DFT results

Compound	Symmetry	Method	Result
Cs2Ba3Mo3Re2O20	I41/a	r2SCAN	density 5.02 g/cm³; energy above competing phases 18 meV/atom; cohesive energy 5.67 eV/atom
ordered In0.2Al0.8N	#4	r2SCAN	formation energy -1.31 eV/atom
scandium pyrosilicate (Sc2Si2O7)	#96	r2SCAN	electronic permittivity by r2SCAN 3.58
(20-21) AlTi4O2 surface	#194	r2SCAN	surface energy 1.89 J/m2